PtTi (P4/mmm); HSE06; electronic DOS in a window of about ±0.2 eV centered on the Fermi energy 0.775 states/eV per atom; ⟨v$_{F}$⟩ 5.172 10⁵ m/s
Cu$_{3}$Pd$_{3}$Mg$_{2}$ (Pmmm), Li substitutional on Cu (Li$_{\mathrm{Cu}}$) (next to 4 Cu, 4 Mg and 4 Pd), 1-in-12 replacement; r2SCAN; length of lattice vector a 3.928 Å; lattice constant b 4.019 Å; length of lattice vector c 7.108 Å; average nearest-neighbor distance at the 12-coordinate dopant site 2.742 Å; relative variation of the volume per atom 0.648 %
OsO$_{2}$Cl$_{2}$ (I4/mmm), atomically thin sheet, 2 layers thick; PBEsol+SOC (remark: doubtful); electronic DOS in a window of about ±0.2 eV centered on the Fermi energy 0.890 states/eV per atom; largest local spin magnetic moment μ$_{spin}$ 0.001 Bohr magnetons
Al$_{8}$Mg$_{3}$Ca (P3m1), neutral Al vacancy defect (v$_{\mathrm{Al}}$) (site 3 of 4), 36-atom simulation cell; r2SCAN; electronic DOS in a window of about ±0.4 eV centered on the Fermi energy 0.418 states/eV per atom
Li2GeF6 (P42/mnm), (001) surface, 8.8 Å film; GW (G0W0 from r2SCAN) (remark: doubtful); calculated band gap E$_{g}$ 11.54 eV
ordered Sr$_{0.75}$Ca$_{0.25}$O (Pm$\bar{3}$m); HSE06; average volume per atom 16.5 Å3/atom
RbCl$_{3}$ (R$\bar{3}$m), Se substitutional on Cl (Se$_{\mathrm{Cl}}$) (4-fold site), 1-in-24 replacement; DD-r2SCANH (remark: doubtful: the run may have ended in a false, metastable or unconverged electronic or spin state); calculated maximum gap around the Fermi energy 3.125 eV; calculated E$_{LUMO}$ − E$_{HOMO}$ 0.000 eV
Ba2Ag6In (P-3m1), (10-11) surface, 8.2 Å film; MACE-MPA-0 (machine-learned potential); specific surface energy 0.57 J/m^2
NiNb (P4/mmm), (1 1 0) surface, d$_{slab}$ = 3.8 Å; PBEsol+DMFT; calculated band gap E$_{g}$ 0.00 eV
Hg$_{5}$CdTe$_{6}$ (P3m1); B1WC; calculated E$_{LUMO}$ − E$_{HOMO}$ 0.000 eV
CuHf$_{6}$Te$_{2}$ (P$\bar{6}$2m); r2SCAN; electronic DOS in a window of about ±0.2 eV centered on the Fermi energy 0.417 states/eV per atom
AuPt$_{9}$Nb$_{2}$ (P4/mmm); HSE06; electronic DOS in a window of about ±0.4 eV centered on the Fermi energy 0.323 states/eV per atom
Rh$_{3}$IrCa$_{2}$ (R$\bar{3}$m), Pt substitutional on Ir (Pt$_{\mathrm{Ir}}$), 1-in-4 replacement; PBEsol; energy of substitution -0.97 eV
Cu$_{3}$Ag$_{2}$Pt (R3m); PET-OMat-S (machine-learned potential); minimum optical phonon frequency ω$_{min}$ at the Γ point (imaginary modes negative) 38.48 1/cm
Sn$_{4}$Ge$_{6}$SiC (Cm); optB86b-vdW (remark: doubtful: it includes the strain energy of another functional's geometry); excess enthalpy over a mechanical mixture of Imm2 Sn$_{2}$Ge$_{3}$C and Imm2 Sn$_{2}$Ge$_{3}$Si 7.232 meV per atom
W2GeSi3 (Immm), (010) surface, 4.0 Å film; r2SCAN; calculated band gap E$_{g}$ 0.00 eV